Calculated properties

| compound | space group | method | reflectivity (450 nm) [%] | reflectivity (550 nm) [%] | reflectivity (633 nm) [%] | reflectivity (650 nm) [%] |
|---|---|---|---|---|---|---|
| Au₃Pt₂Sc₃ | P-62m | r2SCAN | 46 | 52 | 54 | 54 |
| MgLa₂Ca | Immm | r2SCAN | 65 | 67 | 67 | 67 |
| NiZrAs₂ | P4/nmm | r2SCAN | 58 | 58 | 59 | 59 |
| Sn₄CuRhCa₂ | Amm2 | r2SCAN | 50 | 50 | 49 | 49 |